Simulation summary

Task: estimate the r²SCAN+rVV10 result for antipolar orthorhombic (Pbca) HfO2 with Sc on 12.5% of the cation sites and W on 6.25% of the cation sites (stress-free, one quasi-random Hf26Sc4W2O64 cell).
Answer: Q_Bader(Sc), mean 2.14 e, Q_Bader(Hf), mean 2.73 e, Q_Bader(W), mean 3.14 e and Q_Bader(O), mean -1.34 e